First-principles data

When K2SrH2Br2 (#123) (on the lattice of K2CaH2Br2) is calculated with r²SCAN+D3(BJ), the hole mass (harmonic mean over directions) is 1.054 m_e.

When In2GaAlSbAs3 (#25) (+1% uniaxial strain along [010]) is calculated with DFT (PBEsol), the volume is 26.9 Å³/atom.

When zinc-blende InAs (F-43m) (-1.2% biaxial strain in the (111) plane) is calculated with B3PW91, the theoretical smallest direct gap is 0.259 eV. In experiments on unstrained InAs (F-43m), the band gap is 0.35 eV (bulk).

We ran Vashishta (force field) on alpha-quartz SiO2 (P3221) (+1% biaxial strain in the (0001) plane) and found that its energy relative to the unstrained cell is 0.573 meV/atom and its mean in-plane stress, positive in tension is 0.730 GPa.

When NaCl-type KI (at 4.5 GPa) is calculated with DFT (PBEsol), the hole mass (harmonic mean over directions) is 0.718 m_e.

We ran DFT (PBEsol) on RuCoNiSi6 (#44) and found that its density of states within about 0.2 eV of the Fermi level is 0.344 states/eV per atom.

When zincblende ZnS (#216) is calculated with HSEsol, the theoretical band gap is 3.33 eV. Experimentally, ZnS (F-43m) has a band gap of 3.6 eV (β, 0 K).

When ScGaAlN3 (#156) is calculated with DFT (PBEsol) (remark: doubtful), the hole mass (harmonic mean over directions) is 0.778 m_e.